First-principles data

RPA, on RPBE's structures gives the (111) L12 Cu3Au surface (space group Pm-3m, cubic) (sites: 1) an adsorption energy of H2O in the RPA of -0.14 eV, an adsorption energy of NH3 in the RPA of -0.52 eV and an adsorption energy of H2O less that of NH3 in the RPA of 0.37 eV.
RPA, on RPBE's structures predicts that the (110) B2 WMo surface (sites: 1) has an adsorption energy of H2O in the RPA of -0.59 eV, an adsorption energy of NH3 in the RPA of -0.99 eV and an adsorption energy of H2O less that of NH3 in the RPA of 0.39 eV.
the study of adsorption in the RPA (on RPBE's orbitals and r2SCAN's structures) predicts that the (100) MgB2O4 surface (space group C2/c, monoclinic) (sites: 1) has an adsorption energy of H2O in the RPA of -0.23 eV.